According to PET-MAD-S 1.6 (machine-learned potential), trigonal ordered Mg<sub>0.5</sub>Zn<sub>0.5</sub>Se in No. 156 has a formation energy of -1.15 eV per atom.

According to PET-OMat-S (machine-learned potential), cubic nickel antimonide (NiSb) in No. 216 has a formation energy of 0.20 eV per atom. Measurements on NiSb (NiAs type, P63/mmc) find a formation enthalpy of -66.2 kJ/mol (298 K).

At the DFT (PBE) level, ZrSnTe4 in P-4m2 shows a formation energy of -0.33 eV per atom.

At the DFT (PBE) level, orthorhombic strontium lead fluoride (Sr<sub>3</sub>PbF<sub>8</sub>) in No. 65 shows a formation energy of -3.55 eV per atom.

At the PBE+rVV10L level, Pb3HfTi2O9 in Cm (remark: doubtful: it includes the strain energy of another functional's geometry) shows a formation energy of -2.46 eV per atom.

At the MACE-MPA-0 (machine-learned potential) level, monoclinic LaAsO<sub>3</sub> in No. 11 shows a formation energy of -2.60 eV per atom.

At the DFT (PBE) level, rhombohedral ordered Mg<sub>0.5</sub>Cd<sub>0.5</sub>Se in No. 160 shows a formation energy of -0.94 eV per atom.

According to DFT (PBE), tetragonal rubidium lead tin iodide (Rb<sub>2</sub>PbSnI<sub>6</sub>) in No. 123 has a formation energy of -1.03 eV per atom.

According to DFT (PBEsol), cubic tantalum tungsten carbide (TaWC<sub>2</sub>) in No. 227 (remark: doubtful: it includes the strain energy of another functional's geometry) has a formation energy of -0.24 eV per atom.

At the PBE+D3 level, cubic ordered InSb<sub>0.25</sub>As<sub>0.75</sub> in No. 215 shows a formation energy of -0.21 eV per atom.

At the revTPSS level, tetragonal Cd<sub>6</sub>S<sub>5</sub>Se in No. 115 (remark: doubtful: it includes the strain energy of another functional's geometry) shows a formation energy of -0.55 eV per atom.

At the PBE+D3(BJ) level, trigonal ordered MoS<sub>0.25</sub>Se<sub>1.75</sub> in No. 156 shows a formation energy of -0.72 eV per atom.